[hybrid DFT (HSE06)] La2GaTe (space group P4/mmm): lowest ω_opt(Γ) (< 0 if imaginary) = 61.77 cm-1
[DFT (PBEsol)] moganite (silica) (space group C2/c, no. 15), under biaxial strain of +1% in the (010) plane: lowest ω_opt(Γ) (< 0 if imaginary) = 52.92 cm-1, average ε∞ = 2.432, long-wavelength index of refraction (isotropic average) = 1.560 [experiment: unstrained SiO2 (amorphous): electronic permittivity 2.15 (high-frequency dielectric constant), refractive index 1.46 (glass)]
[DFT (PBEsol)] ScPt2Si2 (space group C2/m, no. 12): lowest ω_opt(Γ) (< 0 if imaginary) = 91.72 cm-1, electron-phonon coupling strength λ = 0.328, electron MFP at 300 K = 9.594 nm
[SevenNet-0 (machine-learned potential)] GeTiN2O (space group I4mm, no. 107): lowest ω_opt(Γ) (< 0 if imaginary) = 167.2 cm-1
[r2SCAN+D3(BJ)] gallium monochloride (space group Cmcm, no. 63), uniaxial strain ε = +1.6% along [001] (remark: doubtful: it relaxed to a cell whose proportions differ from the given one's by over 8%): lowest ω_opt(Γ) (< 0 if imaginary) = 61.31 cm-1
[HSE06+D3] bromine monochloride (space group Cmcm, no. 63): lowest ω_opt(Γ) (< 0 if imaginary) = -128.9 cm-1
[DFT (r2SCAN)] In2AlGaP3As (space group Cm, no. 8), (010) plane strained biaxially by +1%, remaining dimensions unchanged: lowest ω_opt(Γ) (< 0 if imaginary) = 69.29 cm-1
[DFT (LDA)] Ca2AuBi (space group Fm-3m): lowest ω_opt(Γ) (< 0 if imaginary) = 35.95 cm-1
[DFT (PBEsol)] Na4KH5 (space group R-3m, no. 166): lowest ω_opt(Γ) (< 0 if imaginary) = 67.57 cm-1, average ε∞ = 3.200, long-wavelength index of refraction (isotropic average) = 1.789, optical birefringence (extraordinary minus ordinary) = -0.003
[DFT (r2SCAN)] Ce2N2S (space group P-3m1, no. 164), with the lattice vectors of Ce2N2Se: lowest ω_opt(Γ) (< 0 if imaginary) = 107.5 cm-1
[MACE-MPA-0 (machine-learned potential)] LaCuO3 (space group R-3c, no. 167), uniaxial strain ε = -1.2% along [11-20]: lowest ω_opt(Γ) (< 0 if imaginary) = 23.46 cm-1
[PET-MAD-S 1.6 (machine-learned potential)] CuO (space group P42/mmc), +4.5% biaxial strain in the (100) plane, other dimensions held: lowest ω_opt(Γ) (< 0 if imaginary) = 168.5 cm-1